an O vacancy in amorphous Al-Sn-Zn oxide (Al:Sn:Zn = 1:2:4), mean over sites / HSE06 (relaxed in HSE06) (remark: a learned potential made the glass; probably too shallow; leaves out levels buried in the valence band, so may be too shallow) / occupied defect-state KS energy minus CBM energy, charge 0: -1.54 eV
Al4Sb3As in P-43m, Sn on Sb's site, an ordered alloy, with the pure elements as reservoirs / HSE (remark: not converged with the cell's size; not checked against measurements) / formation energy at the VBM for charge state 0: 1.64 eV
amorphous SiO2 with 4.1 OH per nm², etch step (*O)3SiF + HBr(g) → (*O)2SiBrF + *OH (HBr breaking the Si-O back bond), at the Si that starts bonded to F at 1.58, O at 1.60, O at 1.61 and O at 1.63 Å, whose 1.63 Å bond breaks, 1.45 nm² cell / RPBE//r2SCAN+rVV10 (remark: r2SCAN+rVV10 missed its lab check on barriers; one patch of a glass that a learned potential made; one site of one small amorphous model; the reference surface relaxed to a lower form; the surface is metastable, as it has a lower form) / activation energy Ea with respect to the adsorbed reactant state: 1.12 eV / barrier height relative to the separated reactants: 1.34 eV / reverse activation energy: 1.87 eV / overall Ea (max. rise from any state to a later state): 1.34 eV
a-InGaZnO4, bare surface, band of the antisymmetric C-H stretch of CH3 bonded to Ga (2 modes per cell) at the reacting site before the step AlMe2* → AlMe* + Me* (earlier: AlMe3 monomer dissociates at its bond to Me), in-plane cell area of 1.2 nm² / r2SCAN+rVV10 (remark: not checked against measurements; one small patch, and a learned potential made the glass) / infrared band strength per cell for out-of-plane polarisation: 0.6 km/mol
thermal ALD of TiN on N/Ti-terminated TiN(100) from TiCl4, then (CH3)3CNH2, doses: 10 Pa for 2 s then 100 Pa for 10 s, with 5 s purges / a mean-field microkinetic model on r2SCAN+rVV10//rev-vdW-DF2 (worse than guessing on published processes) (remark: this model missed its lab check; the model lacks some of a nitride's states, so a lack of growth may be false; no growth of TiN; that may be false, as this functional puts deposition too far uphill) / net growth per cycle of nitrogen at a deposition temperature of 400 °C: 0.00 atoms/nm² / net growth per cycle of titanium at a deposition temperature of 400 °C: 0.00 atoms/nm²
Si(100)-(2×1):H with one H per dimer atom, etch step (*Si)2(*SiH)Si• + SF4(g) → (*Si)2(*SiH)SiF + SF3(g) (the dangling bond taking F from SF4), simulation cell of 1.18 nm² / HSE06-D3(BJ)//r2SCAN+rVV10 (remark: not checked against measurements; a structure isn't fully relaxed; its electronic state is in doubt) / E_des of the gaseous product: 0.03 eV
AlN, Ga–S defect pair (Ga_Al–S_N), ground-state configuration in each charge state / HSE (remark: not checked against measurements) / defect level E(0/-1) − Ev, hydrostatic strain with ΔV/V₀ = -1.5%: 5.333 eV / defect level E(0/-1) − Ev, hydrostatic strain with ΔV/V₀ = +1.5%: 5.196 eV / (0/-1) charge transition level above the VBM at -2% biaxial strain in the (001) plane: 5.523 eV / (0/-1) charge transition level above the VBM at +2% biaxial strain in the (001) plane: 4.963 eV / ε(0/-1) − E_VBM for the lowest-energy orientation under [100] uniaxial stress at -1% strain: 5.320 eV / ε(0/-1) − E_VBM for the lowest-energy orientation under [100] uniaxial stress at +1% strain: 5.213 eV
monoclinic ZrO2 in P21/c, Ga on Zr's site next to N on O's site, charge +3, spin 1/2, on the O site with 3 Zr at a mean 2.09 Å, about C1 symmetry, nucleus: Zr with 7 O at 2.03 to 2.43 Å, 3.44 Å from the atom with the most spin / r2SCAN on HSE06 geometries (remark: the isotropic part lacks core polarization; in a test radical the isotropic part was over 25% off the all-electron value) / anisotropic component (A∥ − A_iso)/2 of the ⁹¹Zr hyperfine tensor: -1.15 MHz